## Hf₂ZrVS₈ (P2/m), Cl on the S site (next to 2 Hf and 1 V), substituted fraction x = 1/16
r2SCAN+D3(BJ) results
density of states within about 0.4 eV of the Fermi level: 0.172 states/eV per atom
largest spin moment on one atom: 1.615 μB

## La9AlSn2 (P4/mmm), Pb substituting for Sn, 1 in 4
vdW-DF3-opt1 results
density of states within about 0.4 eV of the Fermi level: 1.252 states/eV per atom

## Ti2Pt9In (P4/mmm)
HISS results
density of states within about 0.4 eV of the Fermi level: 0.295 states/eV per atom

## Ta₂NbV₃Ge₄ (Amm2)
GGA-PBEsol results
density of states within about 0.4 eV of the Fermi level: 0.754 states/eV per atom
energy of mixing from TaNb2Ge2 and TaV2Ge2 in the P4/mbm structure: 14.22 meV/atom

## Pt₂PdGe (Fmmm), Fe on the Pt site (13-fold site), substituted fraction x = 1/16
HISS results
density of states within about 0.4 eV of the Fermi level: 0.236 states/eV per atom
spin polarisation near the Fermi level: -10.86 %
net spin moment of the cell: 3.424 μB
largest spin moment on one atom: 3.510 μB

## Sc3CuZn3Si2 (P31m)
BEEF-vdW results
density of states within about 0.4 eV of the Fermi level: 0.331 states/eV per atom

## SrRhIrGe₂ (I4̄m2), neutral Ge-site vacancy, 25-atom simulation cell
rev-vdW-DF2 results
density of states within about 0.4 eV of the Fermi level: 0.410 states/eV per atom

## Mn₃AgN (P4̄m2), neutral N antisite on the Ag site, 30-atom simulation cell
r2SCAN meta-GGA results
density of states within about 0.4 eV of the Fermi level: 0.470 states/eV per atom
net spin moment of the cell: 0.071 μB
largest spin moment on one atom: 3.587 μB